Computed values

According to r²SCAN, BeO (#186) (wurtzite structure, in shear on (0001) along [2-1-10], other stresses relaxed) has a shortest Be-O distance (among the unstrained crystal's neighbours, at the highest stress) of 1.59 Å and a longest Be-O distance (among the unstrained crystal's neighbours, at the highest stress) of 1.77 Å.